Calculated properties

With DFT-PBEsol, we obtain for Rh2Si [Pnma] (remark: not checked against measurements) an energy of formation of a Schottky defect per formula unit in the dilute limit of 4.77 eV, a formation energy of a well-separated antisite pair of 4.15 eV, a formation energy of an Rh Frenkel pair (isolated vacancy and interstitial) of 5.85 eV and a formation energy of an Si Frenkel pair (isolated vacancy and interstitial) of 5.74 eV.
Calculations on orthorhombic Al₃Ni [#62] with DFT-r2SCAN (remark: not checked against measurements) yield an energy of formation of a Schottky defect per formula unit in the dilute limit of 5.63 eV, a formation energy of a well-separated antisite pair of 2.77 eV, a formation energy of an Al Frenkel pair (isolated vacancy and interstitial) of 3.89 eV and a formation energy of an Ni Frenkel pair (isolated vacancy and interstitial) of 2.29 eV.
With DFT-r2SCAN, we obtain for ScSi [Cmcm] (remark: not checked against measurements) an energy of formation of a Schottky defect per formula unit in the dilute limit of 4.24 eV, a formation energy of a well-separated antisite pair of 7.16 eV, a formation energy of an Sc Frenkel pair (isolated vacancy and interstitial) of 7.88 eV and a formation energy of an Si Frenkel pair (isolated vacancy and interstitial) of 5.45 eV.
With DFT-r2SCAN, we obtain for orthorhombic ZrAl [#63] (remark: not checked against measurements; uses lower magnetic states in which it wasn't relaxed) an energy of formation of a Schottky defect per formula unit in the dilute limit of 5.23 eV, a formation energy of a well-separated antisite pair of 2.74 eV, a formation energy of an Zr Frenkel pair (isolated vacancy and interstitial) of 6.96 eV and a formation energy of an Al Frenkel pair (isolated vacancy and interstitial) of 4.85 eV.